DFT-r2SCAN predicts that F at the Σ3 (112)[1-10] symmetric tilt grain boundary in fcc Al (most stable interstitial site, one solute atom per 0.78 nm²) (remark: this method missed its lab check) has a segregation energy from its most stable form, off the lattice sites beside an empty Al site, in bulk Al (negative if bound) of -0.50 eV.